DFT results

compound, symmetry, theory, remark, energy of mixing from PtPd3Te8 and PtPd3Se8 in the C2/m structure [meV/atom]
Pd3PtSe4Te4, #8, DFT (LDA), doubtful: it includes the strain energy of another functional's geometry, -2.396